DFT results

amorphous indium gallium oxide (In:Ga = 1:2 in atomic ratio) with interstitial hydrogen, 180-atom sample no. 5 by HISS + transition-state theory with r2SCAN prefactors (remark: a learned potential made the glass; the activation energy is too high, to judge by measurements) → log₁₀(D₀ / cm² s⁻¹) for charge state +1, 100–400 °C -0.8
oxygen vacancy in amorphous Ga–Zn–O (Ga:Zn = 1:5), 150-atom sample no. 4 by HSE06 + transition-state theory with r2SCAN prefactors (remark: a learned potential made the glass; not checked against measurements) → log₁₀(D₀ / cm² s⁻¹) for charge state +2, 100–400 °C -0.7
H_i in a-InGaZnO4, 168-atom sample no. 4 by HSE06 (relaxed in HSE06) + transition-state theory with r2SCAN prefactors (remark: a learned potential made the glass; the activation energy is too high, to judge by measurements) → log₁₀(D₀ / cm² s⁻¹) for charge state +1, 100–400 °C -0.6
V_O defect in amorphous Ga2O3, 180-atom sample no. 4 by HSE06 (relaxed in HSE06) + transition-state theory with r2SCAN prefactors (remark: a learned potential made the glass; not checked against measurements; corrected for the glass's own relaxation; a lower path may be missing) → log₁₀(D₀ / cm² s⁻¹) for charge state +2, 100–400 °C -1.5
amorphous gallium zinc oxide (Ga:Zn = 5:1 in atomic ratio) with interstitial hydrogen, 174-atom sample no. 6 by HSE06 + transition-state theory with r2SCAN prefactors (remark: a learned potential made the glass; the activation energy is too high, to judge by measurements) → log₁₀(D₀ / cm² s⁻¹) for charge state +1, 100–400 °C -0.7
an O vacancy in amorphous In-Ga-Zn oxide (In:Ga:Zn = 1:4:1), 174-atom sample no. 6 by HISS + transition-state theory with r2SCAN prefactors (remark: a learned potential made the glass; not checked against measurements; corrected for the glass's own relaxation) → log₁₀(D₀ / cm² s⁻¹) for charge state +2, 100–400 °C -2.0
amorphous gallium zinc oxide (Ga:Zn = 1:2 in atomic ratio) with interstitial hydrogen, 156-atom sample no. 5 by r2SCAN + transition-state theory (remark: a learned potential made the glass; the activation energy is too high, to judge by measurements) → log₁₀(D₀ / cm² s⁻¹) for charge state +1, 100–400 °C -1.8